DFT results

[r2SCAN on r2SCAN+rVV10 geometries] clean monoclinic ZrO₂(1̄11) slab, surface Zr atom (bonded to 8 O; 4.6 Å below the adsorbate-free surface's top heavy atom; one of 2 alike) beside reacted F2 (split into 2 × F (on Zr)), coverage 0.75 × 10¹⁴ cm⁻² (remark: other products may be lower): ground-state q_Bader(Zr) = 2.65 e, Bader charge on Zr in the core-hole state, including the charge of the hole = 2.71 e, full span of initial-state Zr 3d5/2 XPS shifts within the set of like atoms (highest − lowest) = 0.10 eV